BaIn2O4 (Fd-3m, cubic) by PBEsol => bulk modulus 117 GPa